First-principles data

atomic H on CsCl-type RuSi (110), Ru/Si termination, P precoverage 6.2 nm⁻², 0.97 nm² cell by rev-vdW-DF2 → closest H(ads)–Ru(surf) contact 1.63 Å